DFT results

When Sc₃Pt₄In (Pmma) is calculated with r2SCAN, the heat of formation is -1.2 eV/atom.